Calculated properties

We ran DFT-HSE06 on a two-dimensional crystal of Ti2ZrMoTe8 in P2/m (1L nanosheet) (remark: not the ground state) and found that its net moment is 0.2 μB per atom.